Calculated properties

Within MGGAC, tetragonal Cu₂NiIr(110) (#99) (9.2 Å thick film) is found to have an electron work function of 5.01 eV.
Within MS-PBEl, the (100) surface of AuAsTe (P-1) (11.8 Å film) is found to have an electron work function of 4.69 eV.